We ran rev-vdW-DF2 on W replacing Co at the coincidence interface between the Si-terminated (111) face of CoSi2 and a graphene bilayer (1 solute atom/1.10 nm², supercell matching 3:7 surface cells, rotation θ = 10.9°, ε(graphene) = 0.1%, 0.1%) (remark: the same calculation in r2SCAN missed its lab check; an idealized interface, with no sites tried inside the graphene) and found that its solute-induced change in the work of separation per solute atom in the Rice-Wang model, solute on the CoSi2 side after fracture (negative = embrittling) is 0.00 eV.
We ran RPBE on Zn_Al at the Σ3 (111)[1-10] STGB in CsCl-type RhAl (one segregated atom for every 0.61 nm² of boundary) (remark: not checked against measurements; the fracture surfaces are metastable) and found that its free-surface minus interface segregation energy per solute atom (Rice-Wang, negative = embrittling), with the most stable site on either fracture surface is -0.12 eV.
When Mn substituting for Ni at the coincidence interface of NiAl(110) with Si-terminated 3C-SiC(111) (A = 1.16 nm² per solute, coincidence lattice of 10:14 surface meshes, azimuthal rotation 10.9°, SiC strained by 1.4% and -0.6%) is calculated with r2SCAN (remark: this method missed its lab check; an idealized interface, with no sites tried inside the SiC; may not be fully relaxed), the solute-induced change in the work of separation per solute atom in the Rice-Wang model, solute on the NiAl side after fracture (negative = embrittling) is 0.41 eV and the solute effect on work of separation, ΔW_sep per unit area, solute on the NiAl cleavage surface is 0.06 J/m².
When substitutional Ru on the Sc site at the Al3Sc(111)/Ti(0001) coincidence interface (one impurity atom per 0.87 nm², near-coincidence match of 1:4 surface cells, in-plane rotation 0°, misfit accommodated by straining the titanium -1.6% and -1.6%) is calculated with RPBE (remark: the same calculation in r2SCAN missed its lab check; an idealized interface, with no sites tried inside the Ti; the conductor would break within itself first), the solute-induced change in the work of separation per solute atom in the Rice-Wang model, solute on the Al3Sc side after fracture (negative = embrittling) is 0.38 eV.
We ran RPBE on Pd-segregated Mo(110)/TiN(001) coincidence interface (A = 0.84 nm² per solute, coincidence lattice of 12:10 surface meshes, azimuthal rotation 26.2°, TiN strained by -1.9% and -4.1%) (remark: the same calculation in r2SCAN missed its lab check; an idealized interface, with no sites tried inside the TiN; the fracture surfaces are metastable) and found that its solute-induced change in the work of separation per solute atom in the Rice-Wang model, solute on the TiN side after fracture (negative = embrittling) is 1.73 eV.
When interstitial C at the coincidence interface of Si-terminated NiSi2(111) with N-terminated TiN(111) (one solute atom per 0.88 nm², matched at 7:12 surface cells, rotated by 10.9°, TiN strained by -2.8% and -2.8%) is calculated with PBEsol (remark: the same calculation in r2SCAN missed its lab check; an idealized interface, with no sites tried inside the TiN; the conductor would break within itself first; the fracture surfaces are metastable), the solute-induced change in the work of separation per solute atom in the Rice-Wang model, solute on the NiSi2 side after fracture (negative = embrittling) is -0.06 eV.
When Zn at the Ir(111)/TaN(0001) coincidence interface with Ta-terminated WC-type TaN (A = 1.02 nm² per solute, coincidence lattice of 16:13 surface meshes, azimuthal rotation 13.9°, TaN strained by 2.7% and 2.7%) is calculated with PBEsol (remark: the same calculation in r2SCAN missed its lab check; an idealized interface, with no sites tried inside the TaN; the conductor would break within itself first), the solute-induced change in the work of separation per solute atom in the Rice-Wang model, solute on the TaN side after fracture (negative = embrittling) is -0.37 eV.
When Cl at the coincidence interface between Mo(110) and bilayer graphene (1 solute atom/1.12 nm², supercell matching 16:22 surface cells, rotation θ = 6.2°, ε(graphene) = -0.1%, -2.6%) is calculated with r²SCAN+rVV10 (remark: the same calculation in r2SCAN missed its lab check; an idealized interface, with no sites tried inside the graphene; a lower, rearranged form isn't counted), the Rice-Wang strengthening potency per solute atom for solute remaining on graphene after fracture (negative for an embrittler) is 0.59 eV and the change in the ideal work of separation per unit area, solute on the graphene side of the fracture is 0.08 J/m².
We ran RPBE on Ni substituting for Si at the coherent interface of C54 TiSi2(001) with O-terminated α-quartz SiO2(0001) (one solute atom per 0.59 nm², matched at 1:1 surface cells, rotated by 0.1°, SiO2 strained by -2.9% and -3.4%, with a the shortest axis and c the longest) (remark: the same calculation in r2SCAN missed its lab check; an idealized interface, with no sites tried inside the SiO2; the conductor would break within itself first; the fracture surfaces are metastable; the bare oxygen-rich face may have a lower form) and found that its solute-induced change in the work of separation per solute atom in the Rice-Wang model, solute on the TiSi2 side after fracture (negative = embrittling) is -0.03 eV.
When Ag-doped Σ3 (112)[1-10] symmetric tilt grain boundary in bcc W (one segregated atom for every 0.74 nm² of boundary) is calculated with PBEsol (remark: only its sign in r2SCAN was checked against measurements), the Rice-Wang ΔW_sep per solute, no solute migration to a better surface site after cleavage (< 0 embrittling) is -1.69 eV.
When substitutional Mo on the Si site at the Si-terminated CoSi2(111)/Ta-terminated WC-type TaN(0001) coincidence interface (A = 0.86 nm² per solute, coincidence lattice of 7:12 surface meshes, azimuthal rotation 10.9°, TaN strained by -2.2% and -2.2%) is calculated with r2SCAN (remark: this method missed its lab check; an idealized interface, with no sites tried inside the TaN; may depend strongly on the coverage; the conductor would break within itself first), the solute-induced change in the work of separation per solute atom in the Rice-Wang model, solute on the CoSi2 side after fracture (negative = embrittling) is 0.05 eV and the solute effect on work of separation, ΔW_sep per unit area, solute on the CoSi2 cleavage surface is 0.01 J/m².
When Ge segregant at the Ti-terminated Ir(111)/TiN(111) coincidence interface (A = 1.02 nm² per solute, coincidence lattice of 16:13 surface meshes, azimuthal rotation 13.9°, TiN strained by 0.8% and 0.8%) is calculated with PBEsol (remark: the same calculation in r2SCAN missed its lab check; an idealized interface, with no sites tried inside the TiN; the conductor would break within itself first), the solute-induced change in the work of separation per solute atom in the Rice-Wang model, solute on the TiN side after fracture (negative = embrittling) is -1.00 eV.